Compound & Symmetry & Case & experimental value & Theory & Result \\
\hline
Sr2SnGeO6 & #87 & - & - & DFT-r2SCAN & density 6.35 g/cm³; energy above competing phases 45 meV/atom; cohesive energy 5.23 eV/atom \\
ZrRhCu2 & #139 & - & - & DFT-r2SCAN & density 9.23 g/cm³; energy above competing phases 2 meV/atom; cohesive energy 5.17 eV/atom; states at Fermi level 0.33 per eV per atom \\
Pt4Ag4Cd & #139 & - & - & DFT-PBE & density 14.48 g/cm³; energy above competing phases 69 meV/atom; cohesive energy 3.70 eV/atom; states at Fermi level 0.44 per eV per atom \\
NiCr2S4 & #12 & - & - & DFT-r2SCAN & density 4.23 g/cm³ \\
Sr2CdZnO4 & #8 & - & - & DFT-r2SCAN & density 6.02 g/cm³; cohesive energy 4.39 eV/atom \\
Nb2O5 & #35 & spin-unpolarized & Nb2O5 (phase not stated): density = 4.55 g/cm³, cohesive energy = 6.79 eV per atom & r²SCAN+rVV10 & density 4.53 g/cm³; cohesive energy 6.86 eV/atom \\
Ca3ErGa2 & #26 & - & - & DFT-r2SCAN & density 4.28 g/cm³; energy above competing phases 30 meV/atom; states at Fermi level 0.68 per eV per atom \\
Li3HSe & Pm-3m & - & - & r²SCAN+rVV10 & density 2.78 g/cm³; energy above competing phases 27 meV/atom; cohesive energy 3.00 eV/atom \\